Compound & Symmetry & System & Functional & Remark & Result \\
\hline
elementary step Al(CH$_3$)$_2$Cl* → Al(CH$_3$)$_2$* + Cl* on the Cp-precovered (3.1 per nm²) Al-terminated RuAl(100) surface & - & 1.61 nm² surface supercell & harmonic transition-state theory on r2SCAN+rVV10//rev-vdW-DF2 & the same calculation in rev-vdW-DF2 missed its lab check on clean surfaces' barriers; the barrier may be far too high, as the top wasn't joined to the reactant; no saddle, as the path falls straight to the products; may be too fast, as any rise to the separated fragments isn't counted & base-10 logarithm of the forward reaction rate constant in s⁻¹ at 200 °C 4.3; base-10 logarithm of the forward reaction rate constant in s⁻¹ at 300 °C 5.3; base-10 logarithm of the forward reaction rate constant in s⁻¹ at 400 °C 5.9 \\
ordered Hf$_{0.5}$Zr$_{0.5}$O$_2$ & Pc & Sc-vacancy pair (Sc$_{\mathrm{Hf}}$–V$_{\mathrm{O}}$), O site, 2 Hf + 2 Zr neighbours at a mean 2.19 Å, net moment 0 μB at charge -1 and 1 μB at charge -2 & HSE06 & the pair isn't bound at some charges; such energies were too low in their lab check & vertical excitation energy from the defect level to the CBM, initial charge state -2 1.11 eV \\
4H-CSi & P6$_3$mc & C-P pair (C$_{\mathrm{Si}}$–P$_{\mathrm{Si}}$), 4H polytype, charge 0, spin 1/2, on the quasi-cubic site of Si and the quasi-cubic site of Si, about C1 symmetry, nucleus: Si with 4 C at 1.88 to 1.90 Å, 2.68 Å from the atom with the most spin & HSE06 & this charge is never the stable one; the isotropic part lacks core polarization & eigenvalue of A(²⁹Si) closest to zero -38.6 MHz; median-magnitude eigenvalue of A(²⁹Si) -39.6 MHz; ²⁹Si principal hyperfine coupling constant of largest magnitude -47.1 MHz \\
the reaction Rh(hfac)(CO)2* → Rh(CO)2* + hfac* on Rh(211) precovered with 5.6 NH per nm² & - & 1.78 nm² cell, hfac: hexafluoroacetylacetonate & RPBE//rev-vdW-DF2 & a lower path may have been missed; DFT didn't follow the whole path; the top lies below the separated reactants or products & transition-state energy referenced to the vapor-phase reactant 0.18 eV \\
amorphous Ga-Zn oxide (Ga:Zn = 1:5) & - & O atom (bonded to 1 Ga and 3 Zn; 2.60 Å from the defect) at interstitial H (charge -1; as H on metal; nearest metals Zn at 1.7 Å, Ga at 1.8 Å, Zn at 2.2 Å, Zn at 3.0 Å and Zn at 3.1 Å) & HSE06 on r2SCAN geometries & such values missed their lab check; a learned potential made the glass; usually not the lowest form at this charge; the sign means little, as η is near 1 & ¹⁷O quadrupole coupling C_Q (eQV_zz/h) -2.57 MHz \\
heavily doped InGaZnO$_4$ (R3m) in which 1.4×10²¹ iodine atoms per cm³ replace 2.78% of the oxygen atoms & - & Ga–Zn layer-segregated crystal, periodically repeated neutral dopant, site next to 1 Ga and 3 Zn, fixed undoped r2SCAN cell, no spin–orbit coupling & r2SCAN & not checked against measurements & M$_{rms}$·V$_{cell}$ for dopant scattering of electrons (q = 0.73 Å⁻¹, states 1.51 eV from E$_c$) 34 eV Å³ \\
GaInO$_4$Zn & R3m & Sr on the Ga site, modeled as ordered, q = -1 defects at 1E20/cm³, 300 K, single-mode relaxation-time approximation, no phonon scattering by electrons or holes & PBEsol (partly with r2SCAN force constants) + T-matrix and Boltzmann transport & the same calculation in r2SCAN missed its lab check on dopants that give free carriers; the defect's scattering is probably a little low; the real, disordered material conducts heat much less well & upper cutoff frequency for 50% of the cumulative phonon thermal conductivity 1.3 THz; MFP below which phonons contribute 50% of the lattice thermal conductivity 220 nm \\
amorphous oxide with a metal composition of In:Ga:Zn = 1:3:6 & - & Zn atom (bonded to 4 O; to 5 O without the defect; 2.81 Å from the defect) at interstitial H (charge +1; as a hydroxyl; nearest metals Ga at 2.4 Å, Ga at 2.5 Å, Zn at 2.8 Å, In at 3.4 Å and Zn at 3.5 Å) & LAK on r2SCAN geometries & such values missed their lab check; a learned potential made the glass & ⁶⁷Zn NQCC (C_Q) -27.0 MHz \\
Pd$_2$Si & P$\bar{6}$2m & vacancy-mediated Mn diffusion, occupying the Pd lattice site, associated with a missing Pd atom & optB86b-vdW on r2SCAN geometries & the same calculation in r2SCAN missed its lab check & activation energy of diffusion at a fixed vacancy concentration 1.15 eV \\
first transition state of silicon wet etching by OH⁻, modelled as aqueous cleavage of the Si-Si bond of the cluster Si(SiH$_3$)(OH)$_2$-SiH$_3$ & - & no further explicit waters, etchant at 1 mol/L, associative path; at this point: Si-O forms & B3LYP-D4/C-PCM & - & r(Si–Si_leaving) 2.346 Å; modulus of the imaginary frequency ω$_i$ 185 1/cm; forming Si–O bond distance 2.383 Å; angle between the forming bond and the leaving-group bond 81 deg \\
attack of aqueous HF that severs the Zn–O bond of Zn(OH)(H$_2$O)$_2$–OSn(OH)$_3$ (a molecular model of indium, gallium, zinc or tin oxides such as IGZO or ITO) & - & 3 additional explicit water molecules, 1 M etchant, pathway in which the metal first binds the incoming group & PBE0-D3(BJ)/SMD//B3LYP-D4 & this method missed its lab check; includes the metal's uptake of water; the metal may hold too few waters; forms with a further bridge, which can be much lower, were left out & free energy of the Zn–F bond-forming transition state TS1 relative to the isolated reactants at 25 °C -86.9 kJ/mol; ΔG(isolated reactants → transition state 2) for cleavage of the Zn–O bond at 25 °C -65.0 kJ/mol \\
amorphous oxide with a metal composition of In:Ga:Zn = 3:2:1 & - & O atom (neighbours Ga at 1.81 Å (which has 4 O), Zn at 1.98 Å (5 O), In at 2.09 Å (5 O); 2.96 Å from the defect) at an O vacancy (charge +2; the missing O was bonded to 3 In and 1 Ga; nearest metals Ga at 2.1 Å, In at 2.3 Å, In at 2.4 Å, In at 2.8 Å and Zn at 2.9 Å), spectrum broadened by 1 eV, photon energies calibrated using the experimental ZnO peak & r2SCAN with a full core hole & such values missed their lab check; a learned potential made the glass; includes a lasting rearrangement of the glass & rising-edge energy at 0.25 Mb in the O K-edge absorption spectrum 531.86 eV; O K-edge XAS centroid (528–548 eV) 538.71 eV; O K-edge XAS peak position (1st of 3 peaks) 534.7 eV; hν at the 2nd of 3 O K-edge absorption maxima 538.6 eV; O K-edge XAS peak energy E$_{peak}$ (3rd of 3) 545.9 eV \\